diffusion of the Ti self-interstitial along the coincidence interface of C54 TiSi2(001) with bcc Ta(110), matched at 6:15 surface cells, rotated by 10.7°, Ta strained by 1.6% and 0.2%, with a the shortest axis and c the longest by r2SCAN meta-GGA (remark: this method missed its lab check; an idealized interface; a path might leave an antisite behind) -> migration barrier in the easiest direction minus the bulk's, plus the segregation energy -1.33 eV